DFT results

transition-state theory on rev-vdW-DF2//r2SCAN+rVV10 run on clean (110) surface of tungsten, reaction C11H26NSi* + H2O → C11H27NSi + OH* at a full inhibitor layer of (dimethylamino)dimethyl(octyl)silane (bound by SiMe2(nOct)(NMe2) → SiC11H26N* + CH3*; 1.3 per nm²), 1.48 nm² cell, gas at 10 Pa (remark: r2SCAN+rVV10 missed its lab check on layers' densities and losses; crowded by its periodic images; the products lie above the transition state; with estimated vibrations) finished: Arrhenius activation energy of the reaction from the adsorbed state (250 °C) = 0.43 eV, log10 of the rate constant of the reaction from the adsorbed state in s⁻¹ (250 °C) = 9.0, log10 of the reaction probability per collision (250 °C) = -10.3
transition-state theory on r2SCAN+rVV10 run on Si(100)-(2×1), with one H on each dimer atom, carrying the product of MoOCl4 → MoOCl3* + Cl* (opening one of the surface's Si-Si bonds), reaction MoCl3(μ-O)* + H2 → MoHCl2(μ-O)* + HCl, 1.18 nm² cell, gas at 10 Pa (remark: not checked against measurements; other bonds change too; the precursor's own reaction is doubtful) finished: Arrhenius activation energy of desorption of the gaseous product (250 °C) = 0.25 eV, log10 of the prefactor of desorption of the gaseous product in s⁻¹ (250 °C) = 14.6, log10 of the rate constant of desorption of the gaseous product in s⁻¹ (250 °C) = 12.2